First-principles data

Q: What does GGA-PBEsol give for BaScSiH (P-6m2) (remark: without LO-TO splitting)?
A: The maximum zone-center phonon frequency (no LO-TO splitting) is 755 1/cm.

Q: What does PET-OMAD-S+D3(BJ) (machine-learned potential) give for Al2SeS (R3m) (remark: without LO-TO splitting)?
A: The maximum zone-center phonon frequency (no LO-TO splitting) is 481 1/cm.